Calculated properties

Q: What does DFT-r2SCAN give for orthorhombic Ta2NbTiSi4 in Pmm2, No. 25?
A: The mean atomic volume is 15.6 Å³ per atom.

Task: estimate the DFT-PBE result for KAu3S2 in C2/m (on the lattice of RbAu3S2).
Answer: ⟨d_NN⟩ 2.503 Å and K-site bond length averaged over the 12 nearest neighbours 3.724 Å

Q: What does DFT (LDA) give for monoclinic MgHgCl2Br2 in Cm, No. 8 (remark: doubtful: it includes the strain energy of another functional's geometry)?
A: The formation energy is -1.35 eV per atom.

Task: estimate the PET-OMat-S (machine-learned potential) result for B1 InN.
Answer: arithmetic mean of the Voigt and Reuss shear moduli 90.39 GPa, Young's modulus (Voigt–Reuss–Hill average) 225.9 GPa, elastic stiffness c11 232.5 GPa, elastic stiffness c12 109.2 GPa, elastic stiffness c44 116.9 GPa and polycrystalline Poisson's ratio ν (Hill average) 0.249